| Formula | Case | Method | Remark | Result |
|---|---|---|---|---|
| R-3c α-Ga2O3 with 1.04% H_O (H concentration 6.5×10²⁰ cm⁻³) | periodic array of neutral dopants, at the undoped r2SCAN lattice, no spin-orbit coupling | DFT-r2SCAN | not checked against measurements | VBM shift upon doping, with host-core alignment -0.018 eV; remaining spectral weight at the top of the valence band 96 %; H character at the top of the valence band 0.0 %; ΔE_CBM (doped minus undoped, host cores aligned) 0.071 eV; spectral weight retained by the conduction band edge 97 %; H contribution to the conduction band minimum 0.7 % |
| S-substituted AlAs (F-43m, 1.56% S occupancy on the As site, 3.4×10²⁰ cm⁻³) | periodic array of neutral dopants, at the undoped r2SCAN lattice, no spin-orbit coupling | DFT-r2SCAN | not checked against measurements | VBM shift upon doping, with host-core alignment -0.022 eV; remaining spectral weight at the top of the valence band 97 %; S character at the top of the valence band 0.3 %; ΔE_CBM (doped minus undoped, host cores aligned) -0.032 eV; spectral weight retained by the conduction band edge 98 %; S contribution to the conduction band minimum 2.2 % |